Calculated properties

MgNiTeO6 [P-31c]; r2SCAN+U; density: 5.37 g/cm³; energy above competing phases: 56 meV/atom
Co2TiO4 [Imma]; r2SCAN+U+rVV10; density: 5.07 g/cm³; energy above competing phases: 15 meV/atom [experiment: Co2TiO4 (phase not stated): density 5.1 g/cm³ (cubic crystals)]
K2MnS2 [P42/mcm]; DFT (r2SCAN); density: 2.46 g/cm³; cohesive energy: 3.46 eV/atom
MnCo2 [P-3m1]; DFT (r2SCAN); density: 8.22 g/cm³; energy above competing phases: -32 meV/atom; cohesive energy: 4.37 eV/atom; states at Fermi level: 0.18 per eV per atom
LuHfS2 [P63/mmc]; DFT (PBE); density: 9.42 g/cm³; energy above competing phases: 58 meV/atom; cohesive energy: 5.77 eV/atom; states at Fermi level: 0.18 per eV per atom
FeSn2S5 [C2221]; DFT (r2SCAN); density: 3.76 g/cm³; energy above competing phases: 78 meV/atom; cohesive energy: 3.67 eV/atom
InTe-II; r2SCAN+rVV10; density: 6.77 g/cm³; energy above competing phases: 46 meV/atom; states at Fermi level: 0.48 per eV per atom [experiment: InTe (tetragonal, I4/mcm): density 6.29 g/cm³]
RbCoCrF6 [F-43m]; DFT (r2SCAN); density: 4.09 g/cm³; cohesive energy: 4.39 eV/atom
Li2ZrP2 [P-3m1]; r2SCAN+rVV10; density: 3.28 g/cm³; energy above competing phases: -15 meV/atom; cohesive energy: 4.35 eV/atom
Lu2Mg3Co2 [Cmmm]; DFT (r2SCAN); density: 6.09 g/cm³; energy above competing phases: 27 meV/atom; cohesive energy: 3.43 eV/atom; states at Fermi level: 0.45 per eV per atom
InBi [P4/nmm]; DFT (PBE); density: 8.60 g/cm³; energy above competing phases: -4 meV/atom; cohesive energy: 2.42 eV/atom; states at Fermi level: 0.255 per eV per atom
ScFe6Co6 [Immm]; DFT (r2SCAN); density: 7.63 g/cm³; energy above competing phases: 125 meV/atom; cohesive energy: 4.75 eV/atom; states at Fermi level: 0.68 per eV per atom
Ge3Mo4Se11 [P3]; r2SCAN+D4; density: 5.59 g/cm³; energy above competing phases: 47 meV/atom
NaVF6 [R-3]; r2SCAN+rVV10; density: 3.29 g/cm³; energy above competing phases: 31 meV/atom; cohesive energy: 4.45 eV/atom
AgCo3CrS5 [R3m]; DFT (r2SCAN); density: 4.41 g/cm³; energy above competing phases: 40 meV/atom; cohesive energy: 4.11 eV/atom
Li2PtAl [F-43m]; DFT (r2SCAN); density: 7.21 g/cm³; cohesive energy: 3.83 eV/atom; states at Fermi level: 0.33 per eV per atom
Eu3Ir4Ge4 [I-43m]; DFT (r2SCAN); density: 11.24 g/cm³; energy above competing phases: -7 meV/atom; cohesive energy: 5.36 eV/atom; states at Fermi level: 0.76 per eV per atom
Sm2SnS5 [Pbam]; DFT (PBE); density: 5.50 g/cm³; energy above competing phases: 2 meV/atom; states at Fermi level: 0.01 per eV per atom
Ti2InC [P63/mmc]; DFT (r2SCAN); density: 6.15 g/cm³; energy above competing phases: -43 meV/atom; cohesive energy: 5.64 eV/atom; states at Fermi level: 0.28 per eV per atom [experiment: density 6.2 g/cm³ (theoretical density from lattice parameters)]
Cs2KAg2Cl5 [Immm]; r2SCAN+rVV10; density: 3.70 g/cm³; energy above competing phases: 31 meV/atom; cohesive energy: 3.18 eV/atom
NaMn2O4 [Imma]; DFT (r2SCAN); density: 4.24 g/cm³; energy above competing phases: 65 meV/atom; cohesive energy: 4.72 eV/atom
W2ReTe3 [Pm]; r2SCAN+rVV10; density: 9.53 g/cm³; cohesive energy: 5.47 eV/atom
1T-MnO2 [P-3m1]; r2SCAN+U; density: 4.33 g/cm³; energy above competing phases: 53 meV/atom [experiment: MnO2 (β, P42/mnm): density 5.03 g/cm³]
Fe2O3 [Pbcn]; DFT (PBE); density: 3.34 g/cm³; energy above competing phases: -28 meV/atom; cohesive energy: 5.12 eV/atom [experiment: Fe2O3 (R-3c): cohesive energy 2404.3 kJ/mol (standard enthalpy of atomisation at 298 K); Fe2O3 (hematite, R-3c): density 5.2 g/cm³ (298 K)]